Computed values

trigonal ordered ZnZr0.5Ti0.5N2 (P3m1, #156), gap: HSE06, wavelength: 248, period: 100, width: 30, height: 150; Meep, on PBEsol with the gap of HSE06; extinction ratio of the wire-grid polariser at a wavelength of 248 nm 44.6 dB; optical transmission through the wire-grid polarizer (WGP) at 248 nm 41 %
C40 NbGe2; DFT-r2SCAN; density ρ 8.15 g/cm³; decomposition energy (negative if stable) -33 meV/atom; atomization energy per atom 5.06 eV per atom; D(EF) 0.47 per eV per atom [experiment: density 8.2 g/cm³ (CrSi2 type, x-ray density)]
ScTi4N5 (R-3m); r²SCAN with the coupling to phonons; Sommerfeld coefficient γ (r2SCAN, SOC-corrected where applicable) 14.64 mJ/(mol K²)
BaSr3In8Ge15 (R3); DFT-r2SCAN; density ρ 5.54 g/cm³; decomposition energy (negative if stable) 47 meV/atom; atomization energy per atom 3.41 eV per atom
tetragonal TlAl3As4 (I-42m, #121), wavelength: 630, thickness: 600, diameter: 10, bias: 0.5, gap: HSE06, bands: semilocal; HSE06, with r²SCAN's spin-orbit correction; theoretical bandgap of the photodiode absorber 1.54 eV
orthorhombic Li4ZnP2 (I212121, #24); r²SCAN+rVV10; mean atomic volume 14.2 Å³ per atom
triclinic Cd2Sn5O9Te2 (P1, #1); r²SCAN+rVV10; net magnetization 0.00 Bohr magnetons per atom
tetragonal SrPb4Te5 (I4/m, #87); r²SCAN+rVV10; net magnetization 0.00 Bohr magnetons per atom